First-principles data

With HSE06, we obtain for Zr₂VMo (R3̄m, No. 166) a formation energy per atom of -0.08 eV atom⁻¹.